First-principles data

The (110) surface of FeRhPdZn (F-43m) (6.3 Å film) was studied in HISS, where its work function equals 4.4 eV.
A S(Se)^{×} center in a sheet of NbWS3Se (36-atom cell) was studied in DFT-HSE06 (remark: doubtful), where its work function equals 6.1 eV.
Within MGGAC, the (110) surface of Pd2B (Pnnm) (13.8 Å film) is found to have a work function of 4.3 eV.
Within BEEF-vdW, the (0001) trigonal Ni3Cu2Al surface (P-3m1, #164) (18.5 Å film) is found to have a work function of 5.1 eV.
Within DFT-PBEsol, the (11-20) rhombohedral Co3Cu surface (R-3m, #166) (3.7 Å film) is found to have a work function of 4.5 eV.
Within DFT-PBEsol, the (11-20) rhombohedral IrO3 surface (R-3c, #167) (7.2 Å film) is found to have a work function of 6.6 eV.
Within DFT-PBEsol, the (0 0 1) orthorhombic Pd2Al surface (Pnma, #62) (11.7 Å film) is found to have a work function of 4.5 eV.
the (0 1 0) monoclinic Ni2AlP surface (P2_1/c, #14) (8.2 Å film) was studied in r²SCAN+rVV10, where its work function equals 4.8 eV.